We ran HSE06+D3(BJ) on I at the Te position in HfTiSe3Te (space group P3m1) (1/4 substitution) (remark: doubtful: it includes the strain energy of another functional's geometry) and found that its substitution energy E_sub is -0.45 eV.
We ran HSE on FeCoPt4Ni2 (space group I4/mmm) and found that its density of states within about 0.2 eV of the Fermi energy is 0.383 states/eV per atom, its spin polarisation of the electronic states near the Fermi level is -48.00 % and its maximum atom-resolved spin moment is 3.604 Bohr magnetons.
When Be4SiC3N8 (space group C2) is calculated with PET-OMAD-S+D3(BJ) (machine-learned potential), the bulk modulus is 295 GPa.
We ran r²SCAN on Si at the Ge position (site 1 of 3) in La2Ni3PtGe4 (space group C222) (1/12 substitution) and found that its a is 5.945 Å, its lattice parameter b is 5.957 Å, its cell length c is 9.886 Å, its average distance from the dopant site to its 4 nearest neighbors is 2.355 Å and its relative change in mean atomic volume is -0.513 %.
When As at the C position (2-fold site) in K3CuC4N4 (space group R3c) (1/8 substitution) is calculated with GGA-PBEsol, the total spin moment ms of the cell is 1 Bohr magnetons and the maximum atom-resolved spin moment is 0.287 Bohr magnetons.
We ran HSE on a neutral Au vacancy in AuAlS2 (space group P4_2/m) (32-atom host supercell) and found that its theoretical maximum bandgap in the neighbourhood of the Fermi energy is 3.685 eV, its theoretical electronic gap between occupied and empty levels is 0.163 eV, its total spin moment ms of the cell is 1 Bohr magnetons and its maximum atom-resolved spin moment is 0.249 Bohr magnetons.
We ran HSE on a neutral Ge antisite on the Sn site in Sn2Ge3Si3 (space group Amm2) (32-atom host supercell) and found that its theoretical maximum bandgap in the neighbourhood of the Fermi energy is 0.480 eV and its theoretical electronic gap between occupied and empty levels is 0.480 eV.
When the (001) face of Zn2ZrF8 (space group C2/m) (8.5 Å thick film) is calculated with HSE, the γ_surf is 0.08 J/m^2.
We ran HSE on Zr substituting for W in β-WB (space group Cmcm) (1 in 14) and found that its density of states within about 0.4 eV of the Fermi energy is 0.299 states/eV per atom.
We ran GGA-PBEsol on TaNb7P8 (space group Cmm2) and found that its density of states within about 0.4 eV of the Fermi energy is 0.238 states/eV per atom, its isotropic shear modulus μ (Hill approximation) is 117.7 GPa, its Young's modulus (Voigt–Reuss–Hill average) is 296.5 GPa and its νH is 0.259.
We ran r²SCAN on a neutral O vacancy (2-fold site) in magnesium pyrovanadate (space group C2/m) (33-atom host supercell) (remark: doubtful) and found that its theoretical maximum bandgap in the neighbourhood of the Fermi energy is 2.159 eV.
When Hf2Zr4Nb2CN7 (space group C2/m) (mid pair) is calculated with HISS, the density of states within about 0.4 eV of the Fermi energy is 0.287 states/eV per atom.
When L12 NbCo3 is calculated with r²SCAN, the cell volume per atom is 11.7 Å³ per atom.
We ran EAM (force field) on Mg3Pd4Al2 (space group P-3m1) (remark: without LO-TO splitting) and found that its highest phonon wavenumber at q = 0 (without LO–TO splitting) is 364 1/cm.
We ran DFT-LDA on the (100) face of NaAgF2 (space group C2/m) (13.6 Å thick film) and found that its valence band maximum below the vacuum level is 6.23 eV.
We ran GAM on In at the Ga position in ScCu9Ga2 (space group R-3m) (1/8 substitution) and found that its density of states within about 0.4 eV of the Fermi energy is 0.464 states/eV per atom.